compound; symmetry; system; method; result
SnBi3Sb4 (tin bismuth antimonide); Amm2, No. 38; 119Sn Mössbauer resonance; r2SCAN+rVV10; "isomeric shift of Sn referred to CaSnO3 or SnO2 2.53 mm/s; quadrupole splitting ΔEQ of Sn -0.36 mm/s; electric field gradient Vzz at Sn 4.33 ×10²¹ V/m²; EFG asymmetry parameter η at the Sn site 0.26"
Au2SnTe3 (gold tin telluride); P-3m1, No. 164; 119Sn Mössbauer resonance; r2SCAN+rVV10; "isomeric shift of Sn referred to CaSnO3 or SnO2 2.78 mm/s; quadrupole splitting ΔEQ of Sn 0.15 mm/s; electric field gradient Vzz at Sn -1.86 ×10²¹ V/m²; EFG asymmetry parameter η at the Sn site 0.00"
Y4SnAsS2; Imma, No. 74; 119Sn Mössbauer resonance; DFT-r2SCAN; "isomeric shift of Sn referred to CaSnO3 or SnO2 1.92 mm/s; quadrupole splitting ΔEQ of Sn -0.22 mm/s; electric field gradient Vzz at Sn 2.70 ×10²¹ V/m²; EFG asymmetry parameter η at the Sn site 0.11"
Ba4SrAl5Sn; P-6m2; 119Sn Mössbauer spectrum; DFT-r2SCAN; "isomeric shift of Sn referred to CaSnO3 or SnO2 1.91 mm/s; quadrupole splitting ΔEQ of Sn 0.01 mm/s"
Ti6Sn2S; P-62m; 119Sn Mössbauer spectrum; DFT-r2SCAN; "isomeric shift of Sn referred to CaSnO3 or SnO2 1.73 mm/s; quadrupole splitting ΔEQ of Sn -1.37 mm/s; electric field gradient Vzz at Sn 16.5 ×10²¹ V/m²; EFG asymmetry parameter η at the Sn site 0.00"
intermetallic Mg2Au2Sn; P4/mbm, No. 127; 119Sn Mössbauer resonance; DFT-r2SCAN; isomeric shift of Sn referred to CaSnO3 or SnO2 2.30 mm/s
K2ThSnS4 (potassium thorium tin sulfide); P2/m, No. 10; 119Sn Mössbauer resonance; r2SCAN+rVV10; "isomeric shift of Sn referred to CaSnO3 or SnO2 4.01 mm/s; quadrupole splitting ΔEQ of Sn -0.22 mm/s; electric field gradient Vzz at Sn 2.63 ×10²¹ V/m²; EFG asymmetry parameter η at the Sn site 0.30"
La2SnSb4 (lanthanum tin antimonide); P-4m2, No. 115; 119Sn Mössbauer resonance; r2SCAN+rVV10; "isomeric shift of Sn referred to CaSnO3 or SnO2 2.80 mm/s; quadrupole splitting ΔEQ of Sn 0.05 mm/s; electric field gradient Vzz at Sn -0.59 ×10²¹ V/m²; EFG asymmetry parameter η at the Sn site 0.00"
CsSnSbSe3; P21/m; 119Sn Mössbauer spectrum; r2SCAN+rVV10; "isomeric shift of Sn referred to CaSnO3 or SnO2 2.80 mm/s; quadrupole splitting ΔEQ of Sn 0.91 mm/s; electric field gradient Vzz at Sn -10.9 ×10²¹ V/m²; EFG asymmetry parameter η at the Sn site 0.07"
intermetallic Ba4Au3Sn; Pmm2, No. 25; 119Sn Mössbauer resonance; DFT-r2SCAN; "isomeric shift of Sn referred to CaSnO3 or SnO2 2.06 mm/s; quadrupole splitting ΔEQ of Sn 1.19 mm/s; electric field gradient Vzz at Sn -14.4 ×10²¹ V/m²; EFG asymmetry parameter η at the Sn site 0.07"
LaZnSnH (lanthanum zinc tin hydride); P4/nmm, No. 129; 119Sn Mössbauer resonance; DFT-r2SCAN; "isomeric shift of Sn referred to CaSnO3 or SnO2 1.86 mm/s; quadrupole splitting ΔEQ of Sn -0.36 mm/s; electric field gradient Vzz at Sn 4.35 ×10²¹ V/m²; EFG asymmetry parameter η at the Sn site 0.00"
KSn(CO3)(PO4); P21, No. 4; 119Sn Mössbauer resonance; DFT-r2SCAN; "isomeric shift of Sn referred to CaSnO3 or SnO2 -0.06 mm/s; quadrupole splitting ΔEQ of Sn 0.51 mm/s; electric field gradient Vzz at Sn -6.03 ×10²¹ V/m²; EFG asymmetry parameter η at the Sn site 0.40"
Tl3MnSn2Te6 (thallium manganese tin telluride); C2/m, No. 12; 119Sn Mössbauer resonance; r2SCAN+rVV10; "isomeric shift of Sn referred to CaSnO3 or SnO2 2.68 mm/s; quadrupole splitting ΔEQ of Sn -0.07 mm/s; electric field gradient Vzz at Sn 0.86 ×10²¹ V/m²; EFG asymmetry parameter η at the Sn site 0.13"
intermetallic La2ZnSn; Fm-3m, No. 225; 119Sn Mössbauer resonance; DFT-r2SCAN; "isomeric shift of Sn referred to CaSnO3 or SnO2 2.01 mm/s; quadrupole splitting ΔEQ of Sn 0.00 mm/s"
intermetallic BaGa3Sn; I4mm, No. 107; 119Sn Mössbauer resonance; DFT-r2SCAN; "isomeric shift of Sn referred to CaSnO3 or SnO2 1.92 mm/s; quadrupole splitting ΔEQ of Sn 0.04 mm/s; electric field gradient Vzz at Sn -0.47 ×10²¹ V/m²; EFG asymmetry parameter η at the Sn site 0.00"
Ba2ZnSn; Fm-3m; 119Sn Mössbauer spectrum; DFT-r2SCAN; "isomeric shift of Sn referred to CaSnO3 or SnO2 2.05 mm/s; quadrupole splitting ΔEQ of Sn 0.00 mm/s"
chalcopyrite ZnSnP2; -; 119Sn Mössbauer resonance; DFT-r2SCAN; "isomeric shift of Sn referred to CaSnO3 or SnO2 1.63 mm/s; quadrupole splitting ΔEQ of Sn -0.02 mm/s; electric field gradient Vzz at Sn 0.28 ×10²¹ V/m²; EFG asymmetry parameter η at the Sn site 0.00"
intermetallic Pd9CuSn2; P4/mmm, No. 123; 119Sn Mössbauer resonance; DFT-r2SCAN; "isomeric shift of Sn referred to CaSnO3 or SnO2 1.60 mm/s; quadrupole splitting ΔEQ of Sn 0.13 mm/s; electric field gradient Vzz at Sn -1.62 ×10²¹ V/m²; EFG asymmetry parameter η at the Sn site 0.00"
Li2PaSnCl8; P-1; 119Sn Mössbauer spectrum; r2SCAN+rVV10; "isomeric shift of Sn referred to CaSnO3 or SnO2 4.34 mm/s; quadrupole splitting ΔEQ of Sn 0.85 mm/s; electric field gradient Vzz at Sn -9.43 ×10²¹ V/m²; EFG asymmetry parameter η at the Sn site 0.72"
Au4Sn2BiSb (gold tin bismuth antimonide); I4/mmm, No. 139; 119Sn Mössbauer resonance; DFT-r2SCAN; "isomeric shift of Sn referred to CaSnO3 or SnO2 2.50 mm/s; quadrupole splitting ΔEQ of Sn -0.10 mm/s; electric field gradient Vzz at Sn 1.22 ×10²¹ V/m²; EFG asymmetry parameter η at the Sn site 0.00"
ScSnF5 (scandium tin fluoride); C2/c, No. 15; 119Sn Mössbauer resonance; DFT-r2SCAN; "isomeric shift of Sn referred to CaSnO3 or SnO2 3.72 mm/s; quadrupole splitting ΔEQ of Sn 1.43 mm/s; electric field gradient Vzz at Sn -16.4 ×10²¹ V/m²; EFG asymmetry parameter η at the Sn site 0.57"
Y6SnAs2S3; C2/m, No. 12; 119Sn Mössbauer resonance; DFT-r2SCAN; "isomeric shift of Sn referred to CaSnO3 or SnO2 1.93 mm/s; quadrupole splitting ΔEQ of Sn -0.27 mm/s; electric field gradient Vzz at Sn 3.19 ×10²¹ V/m²; EFG asymmetry parameter η at the Sn site 0.44"
YbSnF6 (ytterbium tin fluoride); R-3, No. 148; 119Sn Mössbauer resonance; DFT-r2SCAN; "isomeric shift of Sn referred to CaSnO3 or SnO2 0.46 mm/s; quadrupole splitting ΔEQ of Sn 0.02 mm/s; electric field gradient Vzz at Sn -0.21 ×10²¹ V/m²; EFG asymmetry parameter η at the Sn site 0.03"
intermetallic MnPd5Sn3; P63/mcm, No. 193; 119Sn Mössbauer resonance; DFT-r2SCAN; "isomeric shift of Sn referred to CaSnO3 or SnO2 1.55 mm/s; quadrupole splitting ΔEQ of Sn -1.15 mm/s; electric field gradient Vzz at Sn 13.8 ×10²¹ V/m²; EFG asymmetry parameter η at the Sn site 0.09"